When a Cl atom (bonded to In; one of 3 alike) of intact adsorbed InCl3 on β-Si3N4(0001) with 6.0 NH2 and 6.0 NH per nm² (coverage 0.67 per nm²) is calculated with r2SCAN on r2SCAN+rVV10 geometries, the Bader effective charge of chlorine in the ground state is -0.63 e, the Cl Bader charge (core-hole state, incl. hole charge) is 0.09 e, the Bader electrons gained by the adsorbate upon core-hole creation (overestimates the charge transfer) is 0.13 and the spread of initial-state Cl 2p3/2 binding-energy shifts over like sites (maximum minus minimum) is 0.17 eV. When the reaction Co(acac)2(g) + 2 SiH4(g) → CoSi2(s) + CH3CHCHC(CH3)O(g) + CH3CCH(g) + HCHO(g) + CO(g) + 3 H2(g) + H2O(g) (acac: acetylacetonate) is calculated with rev-vdW-DF2 (remark: this method missed its lab check, putting depositions too far uphill), the electronic energy of reaction is 2.15 eV, the Gibbs free energy change at 200 °C for gaseous reactants and products each at 1 bar is -1.65 eV, the Gibbs free energy change at 300 °C for gaseous reactants and products each at 1 bar is -2.39 eV and the Gibbs free energy change at 400 °C for gaseous reactants and products each at 1 bar is -3.12 eV.